compound & space group & case & lab value & functional & remark & static dielectric constant κ \\
\hline
Sr4BrCl7 & Pm & - & - & PBEsol & - & 6.1 \\
Mg2SiO4 & I-42d & at 6 GPa & Mg2SiO4 (forsterite, orthorhombic, Pnma) at ambient pressure: static permittivity = 6.2 & r2SCAN & - & 7.8 \\
orthorhombic As2B4PSb & Pmm2, orthorhombic & - & - & PBEsol & doubtful & 10.7 \\
cotunnite hafnium(IV) oxide & - & -3% uniaxial strain along [010] & unstrained HfO2 (phase not stated): static permittivity = 24 & PBEsol & - & 24.6 \\
trigonal CsHNaP & P3m1, trigonal & at 3 GPa & - & SG4 & - & 9.5 \\
monoclinic K2SSbScTe3 & Pm, monoclinic & +2.4% uniaxial strain along [001] & - & PBEsol & - & 21.9 \\
GaNbO4 & P2/c & - & - & r2SCAN & - & 24.9 \\
monoclinic AlInN4Sc2 & Pm, monoclinic & +2% uniaxial strain along [010] & - & r2SCAN & - & 12.7 \\
rhombohedral AcRbSeTe & R3m, rhombohedral & on the lattice of KAcSeTe & - & r2SCAN & - & 10.2 \\
rhombohedral barium fluorotitanate & R-3m, rhombohedral & - & - & r2SCAN & - & 10.5 \\
tetragonal Mg4SSe3 & I-42m, tetragonal & - & - & PBEsol & - & 7.1 \\
monoclinic I4KPbTl & Cm, monoclinic & - & - & PBEsol & - & 15.9 \\
Cd2SiO4 & I4/mmm & - & - & r2SCAN & - & 22.9 \\
CsMg4Sb3 & P4/mmm & - & - & r2SCAN & - & 12.9 \\
AgGaSnS4 & I-4 & - & - & r2SCAN & - & 9.0 \\
rhombohedral AsO3Sc & R3m, rhombohedral & - & - & r2SCAN & - & 9.3 \\
orthorhombic I2Li5N & Immm, orthorhombic & - & - & PBEsol & - & 8.2 \\
Ra2YPO6 & Fm-3m & - & - & r2SCAN & - & 23.4 \\
HfZr2S6 & C2/m & - & - & r2SCAN & - & 33.8 \\
rhombohedral AlLuO6Y2 & R-3, rhombohedral & +2% biaxial strain in the (10-10) plane, other dimensions held & - & r2SCAN & - & 18.1 \\
In3GaAl2P6 & P3m1 & - & - & PBEsol & doubtful & 12.3 \\
tetragonal AsCsK2O4 & I-42m, tetragonal & at 5 GPa & - & PBEsol & - & 8.7 \\
orthorhombic Ga2O5Si & Pnnm, orthorhombic & - & - & r2SCAN & - & 8.6 \\
rhombohedral Bi2HfMgO6 & R3, rhombohedral & - & - & r2SCAN+D3(BJ)-ATM & - & 38.3 \\
tetragonal AgAl2LiSe4 & I-42m, tetragonal & +3.6% shear strain between [110] and [001] & - & PBEsol & - & 8.5 \\
Li2ZnSiS4 & I-42m & - & - & PBEsol & - & 7.5 \\
tetragonal GaPt2SbZr2 & I-42d, tetragonal & +1.6% uniaxial strain along [110] & - & PBEsol & doubtful & 21.8 \\
orthorhombic titanium orthosilicate & Pnc2, orthorhombic & - & Ti0.5Si0.5O2 (alloy): static permittivity = 23 (sol-gel film calcined at 600 C, 0.5 kHz to 13 MHz, approximate) & PBEsol & - & 26.0 \\
CuScS2 & I-42d & +1.12% shear strain between [001] and [110] & - & PBEsol & - & 11.5 \\
monoclinic I2LiO6Rb & Pm, monoclinic & - & - & PBEsol & - & 6.4 \\
hexagonal FrO2Y & P63/mmc, hexagonal & - & - & PBEsol & - & 19.8 \\
trigonal HMgPRa & P3m1, trigonal & +1% biaxial strain in the (0001) plane, other dimensions held & - & PBEsol & - & 15.6 \\